Simulation summary

[TASK] C at an interstitial site near the interface between (11-20)-oriented 4H-SiC and its SiO2 overlayer, 2.5 Å into the amorphous SiO2 from interface 2, bonded to 2 O + 1 Si at charge +2, bonded to 2 O + 1 Si at charge -2 (remark: one site in one model; one charge is only metastable; includes a wider rearrangement of the stack; its rebonding leaves an atom further out short of a bond; the same calculation in HSE06 missed its lab check): (-1/-2) charge transition level above the VBM of 4H-SiC = 3.01 eV
[HSE06 hybrid DFT] sphalerite (zinc monosulfide), Pt atom occupying a Zn lattice site: E_ZPL (hole capture, initial charge -1) = 1.95 eV, Franck–Condon shift for hole capture at charge -1 = 0.71 eV, mean energy of the phonons coupled to hole capture by a centre of charge -1 = 18 meV, HR factor S, lower limit (h⁺ capture, charge state -1) = 39.0, classical barrier ΔE_b for non-radiative hole capture in the -1 charge state = 0.54 eV, PL band maximum ħω_max for radiative capture of a VBM hole in charge state -1 = 1.24 eV
[RPBE on rescaled rev-vdW-DF2 geometries] one antimony atom replacing a host atom 2.0 Å beneath the (111) face of ferromagnetic nickel (remark: the same calculation in rev-vdW-DF2 missed its lab check on pure metals): Sb-for-Ni substitutional energy with μ(Sb) = E(SbH3, gas) − (3/2)E(H2, gas) and μ(Ni) = E(FM bulk Ni) per atom = -0.96 eV, energy of segregation from the corresponding site 4.0 Å deep to this site (negative if favorable) = 0.02 eV
[r2SCAN+rVV10//rev-vdW-DF2] the reaction SiHOC(CH3)(CHC(CH3)(O))* → SiOC(CH3)(CHC(CH3)(O))* + H* on Ir(100) (remark: the same calculation in rev-vdW-DF2 missed its lab check; the barrier may be far too high, as the top wasn't joined to the reactant; no saddle, as the path falls straight to the products): barrier along the proposed path, relative to the adsorbed reactant = 0.39 eV
[dielectric-dependent range-separated hybrid r2SCAN] Y on B's site in free-standing monolayer h-BN (remark: such values missed their lab check): (+/0) defect level above the top of the valence band = 0.67 eV, vacuum-referenced (+1/0) charge transition level = -7.18 eV
[RPBE on r2SCAN geometries] cubic tantalum(IV) carbide (space group #225), dissolved Cd, rich limits set by the pure elements or spontaneous vacancies, ignoring other compounds (remark: not checked against measurements): activation energy for interstitial diffusion at equilibrium under Ta-rich conditions, referenced to the most stable site = 10.49 eV, activation energy for interstitial diffusion at equilibrium under C-rich conditions, referenced to the most stable site = 10.90 eV
[RPBE on r2SCAN geometries] cubic ScAl (space group #221), Pt diffusing by the vacancy mechanism, on Sc's site, paired with a vacancy of Sc (remark: not checked against measurements; may not be converged with the cell's size): binding energy of the solute–vacancy pair (positive values mean binding) = 0.14 eV
[HSE06 hybrid DFT] aluminium nitride, vanadium atom occupying an Al lattice site, charge -1, spin 3/2, about C1 symmetry, nucleus: Al with 4 N at 1.86 to 1.91 Å, 3.03 Å from the atom with the most spin (remark: the isotropic part lacks core polarization): smallest-magnitude principal component of A(²⁷Al) = 3.89 MHz, ²⁷Al principal hyperfine constant A_ii (middle in magnitude) = 4.22 MHz, aluminum-27 A-tensor principal value with the largest magnitude = 6.03 MHz
[LDA on rescaled PBEsol geometries] Co (space group P63/mmc), (10-12) surface, unreconstructed, terrace ending in a close pair of planes, vicinal to (10-11), lowest-energy edge termination in PBEsol, whose least coordinated atom is Co with 7 neighbours (remark: not checked against measurements): electron work function = 4.90 eV; vs lab value: Co (phase not stated): work function 5 eV (typical literature value)
[harmonic transition-state theory on optB88-vdW//rev-vdW-DF2] the reaction Rh(CH2CHCHCH2)(Cp)* → Rh(CH2CHCHCH2)* + (Cp)* on Rh(100) (remark: the same calculation in rev-vdW-DF2 missed its lab check on barriers; an adsorbate's ring lies on the surface, and has nearly left its metal; it probably has a faster way to split): log10 of the forward rate constant in s⁻¹ at 200 °C = 5.9, log10 of the forward rate constant in s⁻¹ at 300 °C = 7.1, log10 of the forward rate constant in s⁻¹ at 400 °C = 8.0
[r2SCAN+rVV10] diamond(100)-(2×1) with each dimer atom capped by one H, plus 1.0 nm⁻² adsorbed HCl, 1.01 nm² cell (remark: a rebuilt layer, which a real surface needn't reach; from a provisional projection): mean ICOHP per H-C bond, added H with 1 C neighbors = -9.25 eV, mean H-C bond order (ICOBI) for added H bonded to 1 C = 0.90
[PBEsol (partly with r2SCAN force constants) + T-matrix] gallium mononitride, Ba atom occupying a Ga lattice site, charge -1 (remark: not checked against measurements; the defect's scattering is probably a little low; a charged defect's resonance can depend on the cell's size; from a small supercell, whose images affect the defect strongly): lowest resonance frequency in phonon scattering from the phase shifts, including broad resonances = 2.2 THz
[DFT-LDA] rutile-structured TiO2 with 1 indium substituted for titanium and 1 interstitially incorporated hydrogen per 16 formula units, lowest arrangement found, stress-free, space group P1, the ideal rutile cell's axes a ≤ b (remark: the same calculation in PBEsol on the r2SCAN+rVV10 structure missed its lab check; the rutile cell can't hold a distortion that may lower it): ε_∞ along a = 6.95, optical dielectric constant along the b axis = 7.01, optical-frequency dielectric constant for E ∥ c = 8.20
[PBE0-D3(BJ) on r2SCAN+rVV10 geometries] a-GeSe2, one NH3 molecule, at one cell's bottleneck, centred 2 Å from the nearest atom of the undisturbed glass, closest contact H to Se 2.40 Å (remark: not checked against measurements; a learned potential made the glass; a lower path may be missing; counted from a lower form of the glass; the top is approximate, as no saddle converged): percolation barrier for diffusion through the glass, measured from the deepest site = 0.91 eV
[PBE0-D4//rev-vdW-DF2] solid Fe3(CO)9S2, molecular crystal, space group P-1, 2 formula units per primitive cell (remark: the same calculation in rev-vdW-DF2 missed its lab check on differences between like compounds; melting and decomposition are ignored; this method overstates metal-organics' vapor pressures, on average over tenfold; a very soft mode may overstate the entropy and pressure): log10 of the 0 °C saturation vapor pressure in Pa = -1.0, log10 of the 25 °C saturation vapor pressure in Pa = 0.7, log10 of the 50 °C saturation vapor pressure in Pa = 2.0, log10 of the 100 °C saturation vapor pressure in Pa = 4.2, sublimation point at 1 Torr = 325 K
[r2SCAN-D4//ωB97X-D3(BJ)] prereaction complex for the ligand exchange MoO2(C2H5)Br(g) + Zn(C2H5)2(g) → MoO2(C2H5)2(g) + Zn(C2H5)Br(g), singlet (remark: not checked against measurements): ΔH(298 K) relative to separated reactants = -24.3 kJ/mol
[binary-encounter-Bethe (BEB) theory on G0W0 levels//ωB97X-D3(BJ)] gaseous NiO(OH), name: hydroxooxonickel (remark: not checked against measurements): total electron-impact ionization cross section Q_ion(100 eV) = 7.10 Å², total electron-impact ionization cross section Q_ion(200 eV) = 6.56 Å², total electron-impact ionization cross section Q_ion(500 eV) = 4.47 Å², total electron-impact ionization cross section Q_ion(1000 eV) = 2.91 Å²
[PBE0-D3(BJ)/SMD//B3LYP-D4] the aqueous cleavage of the Ga-O bond of Ga(OH)2(H2O)-OGa(OH)2(H2O) (a cluster model of Ga2O3) by H2O2 (keeping its O-O bond), 3 further explicit waters, etchant at 1 mol/L, a path on which the metal first binds the new group (remark: this method missed its lab check; includes the metal's uptake of water; the metal may hold too few waters; forms with a further bridge, which can be much lower, were left out): Gibbs free energy of the first intermediate (bond intact, new non-water ligand on the metal) relative to the separated reactants at 25 °C = 4.7 kJ/mol
[RPBE//r2SCAN+rVV10] α-cristobalite SiO2(101) with 4.9 single silanols per nm², reaction O-BiCl2* + Sb(SiMe3)3 → O-BiCl(Sb(SiMe3)2)* + SiMe3Cl (ligand swap with a co-reactant; following O-H* + BiCl3 → O-BiCl2* + HCl; the grafted Bi is bonded to one O of the surface), 1.63 nm² cell (remark: not checked against measurements): ΔE‡ (from the adsorbed state) = 0.85 eV, transition state energy with respect to the isolated reactants = 1.22 eV, ΔE‡_rev (adsorbed products) = 1.19 eV, max(E_j − E_i) over all states i and later states j of the reaction path, including the desorbed state = 1.22 eV
[HSE06 hybrid DFT] F on O's site in amorphous InGaZnO4 of low density (5.24 g/cm³), mean over 3 sites with 1 In + 2 Zn around the defect's anion (remark: a learned potential made the glass; not checked against measurements; a lower hop is often missed; one hop doesn't show how mobile it is): lowest F hopping barrier, q = +1 = 1.25 eV
[ωB97M-V/SMD//B3LYP-D4] the aqueous cleavage of the Ge-Si bond of Ge(OH)-Si at a corner of a ten-atom cage cut from silicon and capped with H, as on a (111) face, with Si elsewhere (a cluster model of SiGe) by HF, 3 further explicit waters, etchant at 1 mol/L, direct path with no adduct (remark: this method missed its lab check): E_elec(RC) rel. to isolated reactants = -34.3 kJ/mol, relative electronic energy of the saddle point, Ge-F formation, Ge-Si rupture and 4 H transfers, referenced to the infinitely separated reactants = 108.6 kJ/mol, E_el(product complex) − E_el(separated reactants) = -41.7 kJ/mol
[r2SCAN on HSE06 geometries] o-hafnium(IV) oxide (space group #29), O vacancy neighboring a Ti atom occupying a Hf lattice site, charge -1, spin 1/2, on the O site with 4 Hf at a mean 2.18 Å, about C1 symmetry, nucleus: O with 1 Ti at 1.99 Å and 2 Hf at 2.06 to 2.10 Å, 1.99 Å from the atom with the most spin (remark: the electron may be partly the host's own): e²qQ/h for ¹⁷O = 1.56 MHz, N↑ − N↓ in the atom's Voronoi cell = -0.002 electrons
[rev-vdW-DF2 on r2SCAN+rVV10 geometries] hydrogenated amorphous silicon carbide (SiC:H) with 42% H (modelled as Si40C44H60), reaction Si-C + HBr → Si-Br + H-C of one molecule with one Si-C bond, at one 1.88 Å bond picked as typical, with the attacked Si bonded to 3 C and 1 Si, and the leaving C to 2 H and 2 Si at angles of 101°, 113° and 116° to the bond (remark: not checked against measurements; the glass is a bond-switching model): energy of the pre-reaction complex relative to the gas-phase molecule and the bare glass = 1.64 eV
[r2SCAN meta-GGA] hexagonal elemental ruthenium (space group #194), Mn-N pair (Mn on Ru's site and interstitial N), 96-site supercell, 3.35 Å apart, sharing 3 host neighbours, N beside 6 Ru (remark: the functionals find different magnetic states): μ(Mn) = 3.27 μ_B, μ(N) = 0.01 μ_B
[r2SCAN meta-GGA] sinoite (disilicon dinitride oxide), Cu atom occupying a Si lattice site, net spin 1 μB at charge -2 and 0 μB at charge -3 (remark: this method missed its lab check): (2−/3−) defect level above the top of the valence band = 4.82 eV, (2−/3−) defect level below the bottom of the conduction band = 0.81 eV
[r2SCAN meta-GGA] amorphous In-Ga-Zn-O (In:Ga:Zn = 2:3:1), Ga atom (bonded to 5 O; 3.73 Å from the defect) at interstitial H (charge -1; as a hydroxyl; nearest metals Ga at 2.3 Å, In at 2.7 Å, In at 2.8 Å, In at 3.1 Å and Ga at 3.2 Å) (remark: not checked against measurements; a learned potential made the glass; it may ionize in a larger cell; metals trap two of the electrons, and in HSE06 such forms are almost never as stable as charge +1; without the cell's charged background, about 0.2 eV higher per unit of positive charge; with the core hole its sign may differ): Ga 1s binding energy shift in the initial-state approximation, relative to the Ga mean in the pristine film = -0.43 eV, ΔE_B(Ga 1s, initial state) with respect to the same site in the defect-free cell = 0.05 eV
[HSE06-D3(BJ) on r2SCAN+rVV10 geometries] a bilayer of ZrSSe (Se-Zr-S from the bottom) on HfSe2 in AbC AbC stacking, sites lettered from the bottom, anions in capitals, strained to a common lattice (remark: not checked against measurements): electrostatic potential difference (vacuum above minus vacuum below) = 35.5 mV
[r2SCAN+rVV10] wurtzite AlN with Mg on 12.5% of the cation sites and Hf on 12.5% of the cation sites, with the dopants confined to every second basal plane, stress-free, Al36Mg6Hf6N48 cell, uniform polarization reversal through the layered hexagonal structure (remark: this method missed its lab check; real films switch at far lower fields): intrinsic coercive field from max. dE/dP along the path, forward switching = 22.3 MV/cm, E_c,int from the path's maximum slope, backward direction = 22.3 MV/cm
[ωB97M-V/SMD//B3LYP-D4] H2SO4 attack on an Al(OH)2(H2O)-NHAl(OH)2(H2O) cluster representing AlN with Al–N bond rupture in aqueous medium, 3 further explicit waters, etchant at 1 mol/L, its parts already together, a path on which the metal first binds the new group (remark: this method missed its lab check; the change with temperature is unreliable; the metal has fewer neighbors than in many solids, so may react far more easily than its film; the metal may hold too few waters; ωB97M-V's barriers on metals are below measured ones; forms with a further bridge, which can be much lower, were left out): Gibbs free energy barrier at 80 °C (largest rise from the reactants or any preceding minimum) = 76.2 kJ/mol, log10 of the pseudo-first-order Eyring rate constant per bond in s⁻¹ at 80 °C and 1 mol/L preassociated etchant = 1.6, Gibbs free energy barrier at 160 °C (largest rise from the reactants or any preceding minimum) = 76.0 kJ/mol, log10 of the pseudo-first-order Eyring rate constant per bond in s⁻¹ at 160 °C and 1 mol/L preassociated etchant = 3.8
[HSE06 hybrid DFT] ZrSiO4 (space group I41/amd), N on O's site next to Y on Zr's site, charge 0, spin 1, about Cs symmetry, nucleus: O with 1 Si at 1.62 Å, 1 Zr at 2.20 Å and 1 Y at 2.27 Å, 2.7 Å from the atom with the most spin: oxygen-17 hyperfine interaction tensor eigenvalue closest to zero = -2.74 MHz, ¹⁷O principal hyperfine coupling constant (middle by magnitude) = -3.31 MHz, ¹⁷O principal hyperfine coupling constant (largest in magnitude) = -7.68 MHz, core correction A_1c to the ¹⁷O Fermi-contact hyperfine coupling = 1.20 MHz
[r2SCAN meta-GGA] amorphous In-Ga-Zn-O (In:Ga:Zn = 1:2:1), O atom (bonded to 1 In, 1 Ga and 1 Zn; 3.22 Å from the defect) at an O vacancy (charge 0; the missing O was bonded to 1 In, 1 Ga and 1 Zn; nearest metals Ga at 1.7 Å, In at 1.8 Å, Zn at 1.9 Å, Ga at 3.7 Å and In at 4.0 Å) (remark: not checked against measurements; a learned potential made the glass; with the core hole its sign may differ): O 1s binding energy shift in the initial-state approximation, relative to the O mean in the pristine film = -0.72 eV, ΔE_B(O 1s, initial state) with respect to the same site in the defect-free cell = -0.11 eV
[B3LYP-D4/C-PCM] first-formed intermediate in the aqueous reaction of HF with the SiGe model cluster Si(OH)3-Ge(SiH3)3 that cleaves the silicon–germanium bond, 3 further explicit waters, etchant at 1 mol/L, associative path; at this point: adduct: Si–Ge(leaving group) distance = 2.410 Å, length of the new Si-F bond = 1.753 Å, bond angle between the newly attached and departing groups = 89 °